Computed values

TASK predicts that the RuFeIr$_4$ (110) surface [Pmmm] (t$_{film}$ = 4.4 Å) has a calculated bandgap of 0.0 eV.
vdW-DF3-opt1 predicts that Pd$_2$InSb [P2$_1$/c] has a calculated bandgap of 0.0 eV.
HSE06 gives the Hf$_6$CuZn$_5$ (001) surface [Immm] (t$_{film}$ = 13.8 Å) a calculated bandgap of 0.0 eV.
r²SCAN50 predicts that Na5SbO5 [C2/m] has a calculated bandgap of 6.6 eV.